## monoclinic HfO2 (space group P21/c), S on O's site next to Sn on Hf's site, charge +4, at a 3-fold site of O, C1 symmetry, atom: the defect's S, with 2 O, 1 Sn and 2 Hf as neighbours
r2SCAN results
maximum eigenvalue of the atom's 3×3 on-site Hessian block (all other atoms frozen): 43.8 eV/Å²
on-site IFC (intermediate axis, other atoms fixed): 31.9 eV/Å²
smallest eigenvalue of the on-site force-constant matrix with all other atoms held fixed: 23.2 eV/Å²